| Formula | Symmetry | Functional | ΔH_mix relative to CaMgGe (P4/nmm) and CaMgSi (P4/nmm) [meV per atom] |
|---|---|---|---|
| ordered CaMgSi₀.₂₅Ge₀.₇₅ | I4mm | r2SCAN meta-GGA | -0.031 |